{"compound": "F on O's site in amorphous InGaZnO4 (cooled at 270 K/ps)", "method": "DD-PBE0", "remark": "a learned potential made the glass; not checked against measurements; the sites that gave a value needn't be typical", "width (standard deviation) of the distribution over sites of V_O filling energies (from half a molecule of F₂, charge going from +2 to +1, EF = E_CBM) [eV]": 0.65}
{"compound": "a-InGaZnO (In:Ga:Zn = 2:1:2) with one O atom replaced by Cl", "method": "r2SCAN", "remark": "a learned potential made the glass; not checked against measurements", "width (standard deviation) of the distribution over sites of V_O filling energies (from half a molecule of Cl₂, charge going from +2 to +1, EF = E_CBM) [eV]": 0.49}